With r2SCAN, we obtain for tetragonal ordered Cd0.6Mg0.4Se0.2Te0.8 [No. 119] (at 2 GPa) a relative volume change of -4.347 %.

Calculations on Ni5AuSn6 [R-3] (at 12 GPa) with r2SCAN yield a relative volume change of -7.863 %.